DFT results

amorphous InGaZnO4 with a low mass density of 5.53 g cm⁻³, In atom (bonded to 4 O at 2.02 to 2.07 Å), non-defective cell, melt-quench realization 8 | r2SCAN with semicore states (remark: such values missed their lab check, which had only other elements; a learned potential made the glass) | QCC C_Q for In-115: 169 MHz